Computed values

Calculations on the complex formed by As incorporated on the Si sublattice and a H interstitial in low quartz (silicon(IV) oxide) (charge +1, spin 1/2, about C1 symmetry, nucleus: As with 4 O at 1.71 to 2.20 Å, part of the defect and with the most spin) with HSE06 hybrid DFT (remark: this charge is never the stable one) yield a ⁷⁵As NQCC of -76.8 MHz, an electric field gradient asymmetry parameter of 0.57, a N↑ − N↓ in the atom's Voronoi cell of 0.401 electrons, a s-orbital spin population in the atom's PAW sphere of 0.170 electrons, a net p-electron spin within the atom's projector augmented-wave sphere of 0.126 electrons and an atomic d spin population ρ_d (PAW sphere) of 0.006 electrons.